First-principles data

AlH(N(CH$_3$)$_3$) on Co(0001) was studied in rev-vdW-DF2, where its shortest Al-Co distance (adsorbate Al, surface Co) equals 2.29 angstrom, its shortest H-Co distance (adsorbate H, surface Co) equals 1.59 angstrom, its intramolecular Al–N bond length of the adsorbed species equals 2.01 angstrom, its intramolecular C–N bond length of the adsorbed species equals 1.49 angstrom and its intramolecular Al–H bond length of the adsorbed species equals 1.88 angstrom.

Within ωB97M-V/SMD//B3LYP-D4 with 12 explicit outer waters and a learned potential's vibrations, the aqueous conversion of [Fe(C2H3O2)(H2O)5]²⁺ (octahedral, sextet, ligand bound by 1 carboxyl O) to [Fe(C2H4O2)(OH)(H2O)4]²⁺ (octahedral, sextet, ligand bound by 1 carboxyl O, protonated at carboxyl O) (balanced by liquid water; ligand, in any protonation state: acetate) (remark: not checked against measurements; unsure by about 10 kJ/mol) is found to have a standard Gibbs energy difference (products − reactants) at 25 °C of 7.0 kJ mol⁻¹.

Within r²SCAN on HSE06 geometries, a Fe$_{i}$ center in monoclinic HfO$_2$ (charge -1, spin 1/2, about C1 symmetry, nucleus: Hf with 7 O at 2.08 to 2.28 Å and 1 Fe at 2.74 Å, 2.74 Å from the atom with the most spin) is found to have a net spin within the atom's Voronoi cell of -0.085 electrons.

O in hcp Ru at the symmetric tilt grain boundary with boundary plane (11$\bar{2}$3) and rotation axis [1$\bar{1}$00] (most stable site, one solute atom per 0.83 nm²) was studied in r2SCAN meta-GGA, where its shortest O-Ru distance from the solute equals 2.00 angstrom, its Bader charge of solute O equals -1.00 e and its atomic volume of the O solute (Voronoi) equals 10.4 Å^3.

Within PBE0-D3(BJ), the gas-phase reaction C2H6 → 2 CH3 is found to have a molar reaction enthalpy at 298 K of 372.0 kJ mol⁻¹ and a reaction entropy change, ΔS$_r$, at 298 K and 1 bar of 162 J/(mol K).

Within r²SCAN+rVV10, the band of the bend of GeH bonded to B, Ge and two Si (2 modes per cell) at the reacting site after the step BH3(g) + H* → BH2* + H2(g) (at a surface Ge atom next to Ge) on Si(001)-2x1 with a chemisorbed H layer (2.4 nm² cell) (remark: the product may have lower forms) is found to have a harmonic vibrational frequency (intensity-weighted average) of 547 cm-1 and a vibrational wavenumber in the harmonic approximation with hydrogen exchanged for deuterium of 394 cm-1.

Within rev-vdW-DF2 with HSE06 band edges, a Mo$_{i}$ center in GaSb-I (with the pure elements as reservoirs) (remark: an unsure finite-size correction; a lower state may be missing; not checked against measurements) is found to have an E$_{form}$ (E$_F$ at midgap) of 3.43 eV and an equilibrium charge state for a mid-gap Fermi level of 0.00 e.

the saddle point for C migration into the Si-terminated (110) surface of Mo$_3$Si (1.5 C atoms/nm², between its most stable site up to 2.15 Å deep and that 2.15 to 4.3 Å deep) was studied in rev-vdW-DF2, where its frequency ν of the softer of the two C vibrations perpendicular to the diffusion path, host held fixed equals 539 cm-1 and its C vib. freq. (fixed host, higher of 2 modes ⊥ to path) equals 879 cm-1.

Benzoic acid adsorbed on pristine Mo(110) (1.12 nm² cell) was studied in transition-state theory on rev-vdW-DF2//r²SCAN+rVV10 (remark: this method missed its lab check on desorption), where its activation energy of non-dissociative desorption at 250 °C (Arrhenius) equals 3.84 eV, its log10 of the rate coefficient for molecular desorption in s⁻¹ at 150 °C equals -25.9, its log10 of the rate coefficient for molecular desorption in s⁻¹ at 250 °C equals -17.1, its log10 of the rate coefficient for molecular desorption in s⁻¹ at 350 °C equals -11.2 and its log10 of the rate coefficient for molecular desorption in s⁻¹ at 450 °C equals -6.9.

Within ωB97X-D3(BJ), the formation of IrH(CO)$_2$ and SiHCl$_2$OC(CH$_3$)(CHC(CH$_3$)(O)) from Ir(acac)(CO)$_2$ and SiH$_2$Cl$_2$ via gas-phase ligand exchange (acac: acetylacetonate) is found to have a change in entropy from reactants to products at 298 K and 1 bar of 26.5 J/(mol K) and a ZPE contribution to the enthalpy of reaction of -3.0 kJ mol⁻¹.

The reaction O-H* + Hf(NMe2)4 → O-Hf(NMe2)3* + HNMe2 (Hf(NMe2)4 = tetrakis(dimethylamido)hafnium) at a full inhibitor layer of 2,2,6,6-tetramethyl-3,5-heptanedione (enol) (bound by Hthd + OH* → C11H19O2* + H2O; 1.4 per nm²), less one molecule per cell, on amorphous SiO2 with 4.1 OH per nm² (1.45 nm² cell, gas at 10 Pa) was studied in transition-state theory on r²SCAN+rVV10 (remark: not checked against measurements; from a constrained structure, not a true saddle; one patch of a glass that a learned potential made; other bonds change too; the slab has a lower form; with estimated vibrations), where its decadic logarithm of the reverse reaction rate constant, k in s⁻¹, at 250 °C equals -11.3.

Within r2SCAN meta-GGA, the (11$\bar{2}$0) 180° domain wall in wurtzite ZnO (the armchair inversion boundary, at +5% biaxial strain across the polar axis) (remark: not checked against measurements) is found to have an areal energy density of the domain wall of 124.3 mJ/m², an energy barrier for domain-wall motion by one step, per unit area of 52.7 mJ/m² and a polarisation difference between the two domains separated by the wall of 125.0 μC/cm².

the reaction Cu(hfac)2(g) + 6 Al(CH3)2Cl(g) → CuAl(s) + 2 Al(hfac)(CH3)2(g) + 3 Al(CH3)Cl2(g) + 5 CH3(g) (hfac: hexafluoroacetylacetonate) was studied in r²SCAN+rVV10//rev-vdW-DF2 (remark: this method missed its lab check, putting depositions too far uphill), where its E$_{elec}$(products) − E$_{elec}$(reactants) equals 3.28 eV, its reaction free energy at 200 °C with each gas at 1 bar equals 1.22 eV, its reaction free energy at 300 °C with each gas at 1 bar equals 0.87 eV and its reaction free energy at 400 °C with each gas at 1 bar equals 0.53 eV.

Within LAK, rhombohedral P (r2SCAN structure) (remark: without dispersion, so weakly bound layers or chains may lie too far apart) is found to have a G/A (ballistic) across (0001) of 0.116 ×10¹⁵ S/m², a G/A (ballistic) across (10$\bar{1}$0) of 0.149 ×10¹⁵ S/m², a G/A (ballistic) across (11$\bar{2}$0) of 0.152 ×10¹⁵ S/m² and a G/A (ballistic) across (10$\bar{1}$1) of 0.149 ×10¹⁵ S/m².

the elementary step CH$_2$CH* + * → CH$_2$* + CH* on Ir(111) was studied in rev-vdW-DF2 (remark: not checked against measurements), where its surface reaction energy ΔE, each adsorbate in its own cell equals -0.24 eV.

Within r²SCAN on HSE06 geometries, Se on O's site in InGaZnO4 in P2/m (Ga and Zn ordered in rows, charge +3, spin 1/2, on the O site with 1 Ga and 3 In at a mean 2.15 Å, about C1 symmetry) (remark: this charge is never the stable one) is found to have a total net spin on gallium atoms of 0.01 electrons, a total net spin on indium atoms of 0.04 electrons, a total net spin on oxygen atoms of 0.50 electrons, a total net spin on selenium atoms of 0.44 electrons and a total net spin on zinc atoms of 0.00 electrons.